Within DFT (r2SCAN), the 11 O atoms (those within 4 Å of the defect) at an O vacancy (charge +2; the missing O was bonded to 3 Ga and 1 Zn; nearest metals Ga at 2.1 Å, Zn at 2.3 Å, Ga at 2.4 Å, Ga at 2.4 Å and Ga at 3.1 Å) in low-density amorphous InGaZnO4 (5.53 g/cm³) (remark: not checked against measurements; a learned potential made the glass; without the cell's charged background, about 0.2 eV higher per unit of positive charge) is found to have an initial-state contribution to the mean oxygen 1s binding-energy shift from the same atoms in the absence of the defect of 0.54 eV.